Compound & Method & Remark & Result \\
\hline
Ta(NH)I$_{3}$* → TaNI$_{3}$* + H* on the N-terminated ε-TaN(10$\bar{1}$1) surface & rev-vdW-DF2 & a reactant or product has no intact minimum; further bonds break past the saddle & TS N···H distance (bond cleavage) 1.29 Å; abs(ν$_{imag}$) at the TS, rigid slab 1202 cm^-1; q$_{Bader}$(ads) at the TS -0.55 e \\
decomposition of surface-bound CNH to surface-bound CN and hydrogen adatom on Mo(321) & rev-vdW-DF2 & - & TS N···H distance (bond cleavage) 1.35 Å; abs(ν$_{imag}$) at the TS, rigid slab 1277 cm^-1; q$_{Bader}$(ads) at the TS -1.44 e; zero-point energy correction to the forward activation energy -0.19 eV \\
decomposition of surface-bound CNH$_{2}$ to surface-bound CNH and hydrogen adatom on Cu(111) & rev-vdW-DF2 & - & TS N···H distance (bond cleavage) 1.45 Å; abs(ν$_{imag}$) at the TS, rigid slab 1444 cm^-1; q$_{Bader}$(ads) at the TS -0.45 e; zero-point energy correction to the forward activation energy -0.23 eV \\
MoO(NH$_{2}$)Cl$_{2}$*-to-MoO(HCl)(NH)Cl* conversion on Mo/N-terminated beta-Mo$_{2}$N(001) & rev-vdW-DF2 & - & TS N···H distance (bond cleavage) 1.55 Å; r(Cl···H) of the newly forming bond in the transition structure 1.43 Å; abs(ν$_{imag}$) at the TS, rigid slab 418 cm^-1; q$_{Bader}$(ads) at the TS -1.07 e; zero-point energy correction to the forward activation energy -0.20 eV \\